DFT results

[the Boltzmann equation for a metal (on r²SCAN's electron-phonon coupling, with PBEsol's spin-orbit correction)] PdPtCd₂ (P4/mmm, no. 123), spin-orbit: if heavy: r2SCAN electron-phonon resistivity at room temperature, SOC-corrected where applicable = 3.88 μΩ cm, phonon-limited resistivity at room temperature along the most conductive direction (r2SCAN, with any spin-orbit correction) = 2.81 μΩ cm, ρ_max/ρ_min over directions (r2SCAN, SOC-corrected where applicable) = 1.70, electron MFP at room temperature (r²SCAN, incl. SOC correction if any) = 33.1 nm, electron transport relaxation time τtr at room temperature (Drude model, r2SCAN, incl. any SOC correction) = 27.1 fs, r2SCAN resistivity of a square wire of width 8 nm at room temperature, including any spin-orbit correction = 15.3 μΩ cm
[Boltzmann equation in the hybrid HSE06] EuO (Fm3̄m, no. 225), temperature: 600: avg. phonon linewidth/frequency (600 K, BTE, HSE06) = 10.90 %
[r2SCAN] NaPd₂PtO₆ (Cmmm, no. 65) (remark: the magnetic order is undecided): largest local moment = 0.23 μ_B, volume magnetization μ0M = 0.06 T, absolute DOS spin polarization at EF = 62 %, min(E_non-FM) − EFM = 0.0 meV per magnetic atom
[SCAN] KBa₂VMo₂O₉ (P3̄m1, no. 164): average volume per atom = 12.6 Å3/atom
[MPB, on r²SCAN with the gap of HSE06] AgScP2S6 (P-31c): shortest wavelength with anomalous dispersion in a waveguide = 701 nm
[PBEsol] Sc₃HfN₄ (Cmmm, no. 65): D_calc = 6.86 g cm⁻³, energy above the lowest-energy combination of other phases = -4 meV/atom, D(EF) = 0.15 per eV per atom
[r2SCAN] CaYIr₃Zn (R3m, no. 160): net magnetic moment μ = 0.00 Bohr magnetons per atom
[r2SCAN] Sr₃AgHBrF₃ (Imm2, no. 44): minimum splitting between the top two valence bands near the VBM = 2.81 eV, energy separation between the VBM and the opposite-spin valence band edge = 0.00 eV
[Boltzmann transport at a constant relaxation time (r²SCAN's bands fitted to HSE06's, with spin-orbit coupling)] La4Si3 (I-43d), temperature: 600, bands: hse06: Seebeck coefficient S at 600 K and zero doping = 11 μV/K
[a model fitted to full electron-phonon transport (PBEsol, on bands fitted to HSE06's, with spin-orbit coupling)] GaAlSb₂ (I4̄2d, no. 122), carriers: electrons (remark: not converged): maximum power factor S²σ with electrons as carriers = 75 μW/(cm K²)
[r²SCAN+U] double perovskite Tl₂NiMnO₆ (1 1 2) surface: IP = 6.28 eV
[vdW-DF3-opt2] SbTe₃ (R3̄m, no. 166): average volume per atom = 32.1 Å3/atom
[r2SCAN] ScZr₂N₃ (P3̄m1, no. 164): net magnetic moment μ = 0.00 Bohr magnetons per atom
[HSE06+D3] BaTe₂ (P6₃/mmc, no. 194): theoretical Eg = 1.79 eV
[r²SCAN+DMFT at 600 K with no U on the anions and a fixed double counting, paramagnetic, from the conductivity under 0.5 eV] FeCoP2 (P21/c): DMFT plasma energy from the partial conductivity sum rule with a cutoff of 0.5 eV = 1.98 eV
[full matrix elements in PBEsol, on HSE06's bands] Cs₄Rb₄Au₇Br (P4̄3m, no. 215), carriers: holes: mobility of holes computed using the full matrix elements = 91 cm²/(V s)
[r²SCAN+rVV10] Sr₂ZnAs₂ (0 1 1) surface (Ibam, no. 72): surface energy σ = 0.76 J/m^2
[r2SCAN] Ta₂V₄O₉ (P3̄c1, no. 165): Debye average elastic wave velocity (vm) = 3.46 km/s, max. P-wave velocity VP over all directions = 6.54 km/s, slowest speed of sound in any crystal direction = 2.77 km/s, acoustic impedance Z (polycrystal) = 44.2 MRayl, Cahill–Watson–Pohl κL,min at room temperature = 1.17 W/mK
[r2SCAN] CaY3O2N2 (C2/m): reflectance difference between polarizations at 633 nm = 38 points, avg. imaginary dielectric constant from band-to-band transitions (800–2500 nm) = 1.8, mean absorption cross section per unit volume of a small sphere in water at wavelengths from 700 to 1350 nm = 43.3 μm² per μm³, mean absorption cross section per unit volume of a small sphere in water at wavelengths from 400 to 700 nm = 5.8 μm² per μm³
[r²SCANh] SrGa2As2O (R3m): εs = 12.2
[r2SCAN] CuB₃P₂S₂ (1 1 4) surface (P4̄m2, no. 115): surface energy σ = 1.02 J/m^2
[r²SCAN+U] Mg4MnO5 (I4/m), temperature: 300 (remark: without scattering by spins): phonon thermal conductivity κph in the direction where it is highest, from the Boltzmann equation with r2SCAN+U at room temperature = 19.46 W/mK, average lattice thermal conductivity of the isotopically pure crystal at room temperature (BTE, r2SCAN+U) = 19.72 W/mK, κL along a at room temperature (BTE, r2SCAN+U) = 19.46 W/mK, lattice thermal conductivity along the b axis at room temperature (BTE, r2SCAN+U) = 19.46 W/mK, κL along c at room temperature (r2SCAN+U, phonon BTE) = 18.72 W/mK
[r²SCAN+rVV10] PbLa₂S₄ (I4̄2d, no. 122): average volume per atom = 24.1 Å3/atom
[r2SCAN] AgCuF₅ (C2/c, no. 15): net magnetic moment μ = 0.00 Bohr magnetons per atom